InZrSc2O [P4/mmm, no. 123] was studied in r2SCAN+rVV10, where its N(E) within ~0.4 eV of EF equals 0.698 states/eV per atom. ordered Ba0.5Sr0.5F [C2/m, no. 12] was studied in r2SCAN+SOC, where its N(E) within ~0.4 eV of EF equals 0.326 states/eV per atom.